Computed values

N12 gives Zn₈S₆TeSe (Pm, No. 6) (remark: doubtful: it includes the strain energy of another functional's geometry) an energy of mixing from Zn4S3Te and Zn4S3Se in the R3m structure of 1.559 meV/atom.